Crystal; Space group; System; Method; Remark; Result
ferroelectric orthorhombic hafnium dioxide; -; Zr-C pair (Zr(Hf)–C(O)), charge +1, spin 1/2, on the O site with 4 Hf at a mean 2.18 Å, about C1 symmetry, nucleus: O with 2 Hf at 2.03 to 2.08 Å and 1 Zr at 2.24 Å, 2.56 Å from the atom with the most spin; DD-PBE0 on HSE06 geometries; the electron may be partly the host's own; "isotropic hyperfine interaction with the oxygen-17 nucleus -19.5 MHz; axial component of the ¹⁷O hyperfine tensor, (A∥ − A_iso)/2 -6.43 MHz; ¹⁷O quadrupolar coupling constant CQ 1.85 MHz; ∫(ρ↑ − ρ↓) dV over the atom's Voronoi cell 0.043 electrons"
monoclinic ZrO2; P21/c; Os on Zr's site, charge +1, spin 3/2, about C1 symmetry, nucleus: O with 1 Os at 1.94 Å and 2 Zr at 2.23 to 2.25 Å, 1.94 Å from the atom with the most spin; r²SCAN on HSE06 geometries; in a test radical the isotropic part was over 25% off the all-electron value; "isotropic hyperfine interaction with the oxygen-17 nucleus -8.02 MHz; axial component of the ¹⁷O hyperfine tensor, (A∥ − A_iso)/2 4.91 MHz"
α-Al2O3; R-3c; Nb on Al's site, charge -1, spin 3/2, about C3 symmetry, nucleus: O with 4 Al at 1.85 to 2.00 Å, 3.23 Å from the atom with the most spin, mean of 3 alike; HSE; -; "isotropic hyperfine interaction with the oxygen-17 nucleus -1.28 MHz; axial component of the ¹⁷O hyperfine tensor, (A∥ − A_iso)/2 -0.48 MHz; ¹⁷O quadrupolar coupling constant CQ 2.27 MHz; asymmetry of the EFG tensor 0.48; ∫(ρ↑ − ρ↓) dV over the atom's Voronoi cell 0.013 electrons; p-projected spin magnetization within the atom's PAW sphere 0.003 electrons"